Simulation summary

At the HSE level, an Al2 Fe1 Mn1(110) slab in Fm3̄m (8.2 Å thick layer) shows a theoretical bandgap energy of 0.0 eV.
According to HSE, Ba2 In1 Zn1 in I4/mmm has a theoretical bandgap energy of 0.0 eV.
At the MACE-MPA-0 (machine-learned potential) level, Mn1 Ni2 in I4₁/amd shows a lowest zone-center optical phonon frequency (negative if imaginary) of 97.25 1/cm.
According to MACE-MPA-0 (machine-learned potential), a neutral selenium vacancy (next to 1 As) in a sheet of As1 Se2 (30-atom supercell, Se-rich conditions) has a defect formation energy of 1.1 eV.
According to HSEsol, Cu5 Ge1 Pt2 in Pbam has a N(E) within ~0.4 eV of E_F of 0.262 states/eV per atom.
According to mBEEF, a Cu1 Hf1 Mg1 Zn1(110) slab in F4̄3m (9.0 Å thick layer) has a N(E) within ~0.2 eV of E_F of 0.522 states/eV per atom.
According to r²SCAN+SOC, lead at the silicon position in Al2 Sc1 Si1 in I4̄m2 (20% Pb doping) has a N(E) within ~0.4 eV of E_F of 0.347 states/eV per atom.
At the HSE level, indium at the gold position in Au1 Ni1 Y1 in P2₁/c (1 out of 8) shows an energy of substitution of 0.2 eV.
At the GGA-PBEsol level, palladium at the copper position (site 1 of 2) in Ag3 Cu4 in R3 (1 out of 16) shows an energy of substitution of -0.4 eV.
At the vdW-DF2 level, La5PSb4 in I4/mmm shows a N(E) within ~0.2 eV of E_F of 0.091 states/eV per atom.
According to HSE, In1 La2 Pt3 Si4 in C222 has a N(E) within ~0.4 eV of E_F of 0.255 states/eV per atom.
At the r²SCAN level, a Cd1 Hg2 S3(100) slab in Imm2 (4.1 Å thick layer) shows a surface energy per unit area of 0.3 J/m².
According to HSE, an O1 Sc6 Sn2(111) slab in Fm3̄m (10.2 Å thick layer) has a theoretical bandgap energy of 0.0 eV.
According to SevenNet-l3i5 (machine-learned potential), a Cu1 La1 S2(100) slab in Pnma (14.3 Å thick layer) has a surface energy per unit area of 0.5 J/m².
According to GGA-PBEsol, copper at the platinum position (next to 6 S) in a sheet of Pt3 S5 Se1 (1 out of 9) (remark: doubtful) has a work function Φ of 5.4 eV.
According to GGA-PBEsol, the (110) surface of Hf2Co4Ga3 in C2/m (11.1 Å film) has a surface energy per unit area of 2.1 J/m².